MnLiKS2 in I-4m2 by PBE (remark: not the ground state) => magnetic moment 1.0 μB per atom
Co4Al3Fe in Im-3m by LDA => magnetic moment 0.6 μB per atom